Formula, System, Functional, Remark, Result
a-Al2O3 slab with 7.2 surface OH per nm², "reaction O-H* + Ru(EtCp)2 → O-Ru(EtCp)* + EtCpH (Ru(EtCp)2 = bis(ethylcyclopentadienyl)ruthenium) at a full inhibitor layer of ethanol (bound by EtOH + OH* → C2H5O* + H2O; 5.4 per nm²), supercell area of 1.11 nm²", r2SCAN+rVV10, not checked against measurements; one patch of a glass that a learned potential made; the slab has a lower form, reaction energy (from the separated reactants to the separated products) 2.75 eV
α-AlF3(01-12) at its sixfold-coordinated site, "ligand transfer F* + BCl3 → Cl* + BFCl2, which hands Cl to a top Al atom (originally bonded to 6 F; already with 2 Cl in place of as many F), cell area 1.92 nm²", rev-vdW-DF2//r2SCAN+rVV10, not checked against measurements; the product has a lower form, reaction energy (from the separated reactants to the separated products) 1.95 eV; desorption energy of the gaseous product 0.37 eV
Al(N(CH3)2)2* + TaCl5* → Al(N(CH3)2)2Cl* + TaCl4* on the Al-terminated Al3Ta(110) surface, -, rev-vdW-DF2, this method puts whole depositions too far uphill; the program warned about an electronic state, reaction energy (each species adsorbed separately) -1.60 eV
the reaction acac* → CH3C(CH)O* + CH3CO* on Ir(211), acac: acetylacetonate, rev-vdW-DF2, not checked against measurements, reaction energy (each species adsorbed separately) -0.55 eV
reaction C2H4* + O* → CH2CH* + OH* on the Ru(10-15) surface, -, RPBE//rev-vdW-DF2, not checked against measurements, reaction energy (each species adsorbed separately) 0.64 eV
"Cu native-oxide surrogate, Cu2O(100) with 5.6 bridging OH per square nanometer", "reaction C3H9OSi* + H2 → C3H10OSi + H* at a full inhibitor layer of (dimethylamino)trimethylsilane (bound by SiMe3(NMe2) + H* → SiC3H9* + C2H7N; 2.8 per nm²), supercell area of 1.43 nm²", rev-vdW-DF2//r2SCAN+rVV10, r2SCAN+rVV10 missed its lab check on layers' densities and losses, reaction energy (from the separated reactants to the separated products) 0.37 eV
reaction CH3C* → CH3* + C* on Sc/Si-terminated ScSi(010) (axes c < a < b), -, RPBE//rev-vdW-DF2, not checked against measurements; the program warned about an electronic state, reaction energy (each species adsorbed separately) 0.45 eV
the reaction Mo((CH3)3CN)2Cl2* + Al(CH3)2* → Mo((CH3)3CN)2Cl* + Al(CH3)2Cl* on Mo(110), -, optB88-vdW//rev-vdW-DF2, this method puts whole depositions too far uphill, reaction energy (each species adsorbed separately) 0.31 eV
SiH3Cl(ads) → SiH2Cl(ads) + H(ads) on the W(110) surface, -, optB88-vdW//rev-vdW-DF2, not checked against measurements, reaction energy (each species adsorbed separately) -0.38 eV
dissociation step *Co(CH3)Cl → *CoCl + *CH3 on the (0001) facet of Co, -, optB88-vdW//rev-vdW-DF2, this method puts whole depositions too far uphill, reaction energy (each species adsorbed separately) 0.03 eV
otherwise saturated H/Si(001)-(2×1) surface, "reaction SnCl2(g) → SnCl2* (addition to dangling bonds; the Sn atom bridges the two sites) at the two atoms of one dimer (bare Si and bare Si), simulation cell of area 2.36 nm²", RPBE//r2SCAN+rVV10, not checked against measurements, reaction energy (from the separated reactants to the product) -0.68 eV
surface reaction SiClCH2CHCH2(a) → CH2CHCH2(a) + SiCl(a) over Si-terminated IrSi(011) (axes b < a < c), -, optB88-vdW//rev-vdW-DF2, not checked against measurements, reaction energy (each species adsorbed separately) 0.19 eV
conversion of adsorbed Mo(NH3)Cl2 to adsorbed Mo(HCl)(NH2)Cl on Mo/N-terminated β-Mo2N(001), -, optB88-vdW//rev-vdW-DF2, this method puts whole depositions too far uphill, reaction energy (each species adsorbed separately) 1.36 eV
CHNHCHC(ads) → CCHNHC(ads) + H(ads) on the Ni(111) surface, -, r2SCAN+rVV10//rev-vdW-DF2, not checked against measurements, reaction energy (each species adsorbed separately) -0.31 eV
reaction CH2C(CH2)CCH* → CH2C(CH)CCH* + H* on Ru/Si-terminated CsCl-type RuSi(110), -, RPBE//rev-vdW-DF2, not checked against measurements, reaction energy (each species adsorbed separately) 0.48 eV
the reaction cyclo[CH2CH2CH2CH2CH2CH]* → cyclo[CH2CH2CH2CH2CHCH]* + H* on Al-terminated γ-TiAl(110), -, rev-vdW-DF2, not checked against measurements, reaction energy (each species adsorbed separately) -0.13 eV